crystal, system, functional, remark, shortest Cu–Cu bond length [Å], longest Cu–Cu bond [Å], Cu–O(ads) bond length [Å]
pristine copper (100) substrate, "surface Cu atom (bonded to 8 Cu, and to O of the adsorbate; 0.1 Å above the adsorbate-free surface's top heavy atom) beside the adsorbed product of the step CoCp(CO)2 → Co(C5H5)(CO)* + CO*, at a coverage of 0.99/nm²", r2SCAN+rVV10, the product may have lower forms, 2.48, 2.61, 2.34